First-principles data

At the r2SCAN+rVV10 level, Y₄Te₇ (P4̄2m) shows an interband ε2 (0.5 eV) of 7.7, an interband ε2 (0.75 eV) of 2.0, an interband ε2 (1 eV) of 1.1, an interband ε2 (1.25 eV) of 1.2, an interband ε2 (1.5 eV) of 1.5 and an interband ε2 (2 eV) of 2.8.
At the r2SCAN+U level, CuCoGaF₆ (P3̄1c) shows a volume of 12.0 Å³ per atom.
At the r2SCAN+SOC level, CsBaF3 (C2/c) shows a valence spin splitting of 0.00 meV, a valence spin splitting coefficient α of 0.00 eV Å, a conduction spin splitting of 0.00 meV and a conduction spin splitting coefficient α of 0.00 eV Å.
At the DFT-r2SCAN level, MgFePd₂ (P4/mmm) shows a field gradient Vzz (Pd) of 2.06 ×10²¹ V/m², a field gradient's asymmetry (Pd) of 0.00, a quadrupole coupling size (Pd) of 32.9 MHz and a highest NQR line (Pd) of 9.87 MHz.
According to r2SCAN+rVV10, GeTaSe₄ (C2/m) has a reflectance (450 nm) of 34 %, a reflectance (550 nm) of 36 %, a reflectance (633 nm) of 39 % and a reflectance (650 nm) of 39 %.
According to DFT-r2SCAN, PtInGa (Pnma) has a colour CIELAB (L*) of 85, a colour CIELAB (a*) of 3, a colour CIELAB (b*) of 27 and a colour CIELAB (C*) of 28.
At the r2SCAN+U shifted to the HSE06 gap level, Na₂Co₃O₆ (C2/m) shows a refractive index at long wavelengths of 2.32, an electronic permittivity of 5.37, a refractive index at 589 nm of 2.51, a birefringence at long wavelengths of 0.392, a birefringence at 589 nm of 0.506 and a Abbe number of 6.7.
At the r2SCAN+rVV10 level, YInCl4 (C2/c) shows a mean electron mass of 2.00 electron masses.
At the DFT-r2SCAN level, the 119Sn Mössbauer spectrum of BaPdSnGe₂ (I4mm) shows an isomer shift against CaSnO3 or SnO2 (Sn) of 2.11 mm/s, a quadrupole splitting (Sn) of 0.55 mm/s, a field gradient Vzz (Sn) of -6.66 ×10²¹ V/m² and a field gradient's asymmetry (Sn) of 0.00.
According to DFT-r2SCAN, RbNaTl4 (P6/mmm) has a reflectance (450 nm) of 54 %, a reflectance (550 nm) of 68 %, a reflectance (633 nm) of 69 % and a reflectance (650 nm) of 69 %.
At the r2SCAN shifted to the HSE06 gap+SOC level, RbTlZnBr4 (P21/m) shows a refractive index at long wavelengths of 1.90, an electronic permittivity of 3.60, a refractive index at 589 nm of 1.95, a birefringence at long wavelengths of 0.047, a birefringence at 589 nm of 0.054 and a Abbe number of 23.
According to r2SCAN+U, LiCeSnCl₆ (P3̄1c) has a nearest neighbours (Li–Cl) of 2.60 Å, a nearest neighbours (Ce–Cl) of 2.77 Å and a nearest neighbours (Sn–Cl) of 2.86 Å.
At the DFT-HSE06 level, ZnMnFe4O8 (F-43m) shows a calculated band gap of 1.95 eV.
At the DFT-r2SCAN level, Ca₂RuRhGe₂ (P4̄m2) shows a states at the Fermi level per eV per atom of its element (Ca 3d) of 0.51, a states at the Fermi level per eV per atom of its element (Ru 4d) of 0.59, a states at the Fermi level per eV per atom of its element (Rh 4d) of 0.33, a states at the Fermi level per eV per atom of its element (Ge 4s) of 0.015 and a states at the Fermi level per eV per atom of its element (Ge 4p) of 0.33.
According to r2SCAN+U, cubic CuRh₂O₄ has a mean Bader basin volume (Cu) of 12.8 Å³, a mean Bader basin volume (Rh) of 11.4 Å³ and a mean Bader basin volume (O) of 10.5 Å³.
At the DFT-r2SCAN level, CsCo₂S₂ (I4/mmm) shows an electrons per atom (filled shells, Cs 5p) of 6.0, a band centre from the Fermi level (filled shells, Cs 5p) of -9.39 eV, an electrons per atom (filled shells, Co 3d) of 7.6, a band centre from the Fermi level (filled shells, Co 3d) of -2.50 eV, an electrons per atom (filled shells, S 3p) of 5.0 and a band centre from the Fermi level (filled shells, S 3p) of -4.01 eV.
According to DFT-r2SCAN, K2Am3O6 (C2/m) has a nearest neighbours (Am–O) of 2.27 Å and a nearest neighbours (K–O) of 2.86 Å.
At the DFT-r2SCAN level, Hf₂NiZn (P4/mmm) shows a quadrupole coupling size (Ni) of 5.49 MHz, a highest NQR line (Ni) of 2.74 MHz, a field gradient Vzz (Zn) of 0.85 ×10²¹ V/m², a field gradient's asymmetry (Zn) of 0.00, a quadrupole coupling size (Zn) of 2.50 MHz and a highest NQR line (Zn) of 0.751 MHz.
According to DFT-r2SCAN, CaNpRh5P2 (P4/mmm) has an energy of formation of -0.96 eV per atom.
At the r2SCAN+rVV10 level, SbO₂H₅F₆ (P1̄) shows an electrons per atom (filled shells, Sb 5s) of 0.6, a band centre from the valence band top (filled shells, Sb 5s) of -7.42 eV, an electrons per atom (filled shells, Sb 5p) of 0.8, a band centre from the valence band top (filled shells, Sb 5p) of -4.11 eV, an electrons per atom (filled shells, O 2p) of 5.0 and a band centre from the valence band top (filled shells, O 2p) of -3.16 eV.
According to DFT-r2SCAN, Y₂Zn₁₂Ga₅ (R3̄m) has a states at the Fermi level of 0.23 per eV per atom.
At the DFT-r2SCAN level, La₈Co₃Ru (Cm) shows a volume of 32.9 Å³ per atom.
At the DFT-r2SCAN level, CaFe₂AsP (I4mm) shows an elastic constant (C11) of 140 GPa, an elastic constant (C12) of 39.7 GPa, an elastic constant (C13) of 38.2 GPa, an elastic constant (C33) of 69.6 GPa, an elastic constant (C44) of 20.3 GPa and an elastic constant (C66) of 55.2 GPa.
According to DFT-r2SCAN, NdBi₂O₄Cl (P4/mmm) has a bulk over shear modulus of 2.10, a longitudinal sound speed of 3.90 km/s, a transverse sound speed of 2.10 km/s, a mean sound speed of 2.35 km/s, a Debye temperature of 269 K and a minimum lattice thermal conductivity of 0.67 W/(m K).
At the r2SCAN shifted to the HSE06 gap level, AlTi₃S₆ (P1̄) shows a refractive index at 589 nm (at 9° from a) of 0.81, a refractive index at 589 nm (at 39° from b) of 1.72 and a refractive index at 589 nm (perpendicular to the ab plane) of 2.85.
At the DFT-HSE06 level, BaSr₂(BO₃)₂ (C2/m) shows a calculated least direct gap of 4.68 eV and a calculated band gap with spin-orbit coupling of 4.68 eV.
At the DFT-r2SCAN level, RbUO2(AsO4) (C2/c) shows a field gradient Vzz (Rb) of -4.08 ×10²¹ V/m², a field gradient's asymmetry (Rb) of 0.28, a quadrupole coupling size (Rb) of 13.2 MHz, a highest NQR line (Rb) of 6.67 MHz, a field gradient Vzz (U) of 86.1 ×10²¹ V/m² and a field gradient's asymmetry (U) of 0.20.
At the r2SCAN+rVV10 level, CsRb₂IrCl₆ (Pmmn) shows a field gradient Vzz (Cs) of 5.21 ×10²¹ V/m², a field gradient's asymmetry (Cs) of 0.75, a quadrupole coupling size (Cs) of 0.432 MHz, a highest NQR line (Cs) of 0.087 MHz, a field gradient Vzz (Rb) of 3.04 ×10²¹ V/m² and a field gradient's asymmetry (Rb) of 0.45.
According to r2SCAN+rVV10, Ba₆As₂PTe (P2₁/c) has a net moment of 0.10 μB per atom.
According to DFT-r2SCAN, Ta₃FeRu₂ (Cmmm) has a mean interband ε2 from 800 to 2500 nm of 39.
According to DFT-r2SCAN, BaMg₆Au₄ (P6̄m2) has a volume of 21.6 Å³ per atom.
At the r2SCAN+U level, titanium monoxide (P6̄m2) shows a mean Bader basin volume (Ti) of 9.5 Å³ and a mean Bader basin volume (O) of 9.8 Å³.